Calculated properties

formula  space group  system  theory  result
ordered Hf0.25Zr0.75O2  Amm2  +1% biaxial strain in the (010) plane  r2SCAN  computed bandgap energy 4.67 eV
InGa3Al2N6  P3m1  +2.25% biaxial strain in the (0001) plane  PBE  volume 12.5 Å³ per atom
Ba2O10RbV3  P4/mmm  -  PBE+U  volume 14.2 Å³ per atom
ordered In0.5Ga0.5S  P-3m1  -0.75% biaxial strain in the (0001) plane  PBE  computed direct gap Eg,dir 1.155 eV
CGeSi10  Cm  -  MACE-MPA-0 (machine-learned potential)  elastic-constant Debye temperature TD 500.9 K
YGaN2  P-4m2  +1.5% uniaxial strain along [001]  HSE06@PBE  computed direct gap Eg,dir 2.784 eV
InPd2Sn  P4/mmm  -  PET-OMat-S (machine-learned potential)  volume 18.6 Å³ per atom
ordered CoGe0.625Si0.375  R3  +6.75% shear strain between [0001] and [1-100]  PBEsol  density of states within about 0.4 eV of the Fermi energy 0.470 states/eV per atom
ordered WSe0.75Te1.25  P3m1  -  rev-vdW-DF2  heat of formation -0.21 eV/atom
ordered Ge0.5Si0.5C  R3m  +1% biaxial strain in the (11-20) plane  optB88-vdW  volume 11.6 Å³ per atom
CIn2KSb  P4mm  -1.5% biaxial strain in the (001) plane  MACE-MPA-0 (machine-learned potential)  strain energy 2.232 meV atom⁻¹; mean in-plane stress (negative in compression) -0.817 GPa
MnTi4Tl2  I4/mcm  -  PBE  heat of formation -0.02 eV/atom